Computed values

Formula	Symmetry	Case	Method	Remark	Result
SrZrRh2	P4/mmm, #123	-	DFT-HSE06	without LO-TO splitting	top zone-centre optical mode 216 cm-1
Hf2PdTe6	R-3, #148	-	BEEF-vdW	-	enthalpy of formation -0.56 eV atom⁻¹
černýite (Cu2CdSnS4)	-	under uniaxial strain of +2.4% in the [001] direction	DFT-r2SCAN	-	cell volume per atom 21.3 A^3/atom
Ta2WVS8	Pmm2, #25	-	rVV10	without LO-TO splitting	top zone-centre optical mode 386 cm-1
Ca2Zn3STe4	R3m, #160	-	r2SCAN+SOC	doubtful: it includes the strain energy of another functional's geometry	enthalpy of formation -1.04 eV atom⁻¹
MgZnSe2	R3m, #160	-	DFT-HSE06	-	calculated min. direct gap 2.743 eV
Sn2GeSiO8	Imm2, #44	-	DFT-PBEsol	doubtful	average κL at room temperature 7.646 W/(m·K); κl,avg (300 K, no isotope scattering) 7.739 W/(m·K)
Ba3In4O9	R-3, #148	-	DFT-r2SCAN	without LO-TO splitting	top zone-centre optical mode 684 cm-1